Simulation summary

Task: estimate the r²SCAN result for the (011) surface of Sc<sub>7</sub>Pd<sub>2</sub>Se<sub>2</sub> (space group Imm2, no. 44) (Sc termination above Sc and Se).
Answer: average surface energy 0.95 J/m^2 and average tensile surface stress (τ<sub>11</sub> + τ<sub>22</sub>)/2 1.2 N/m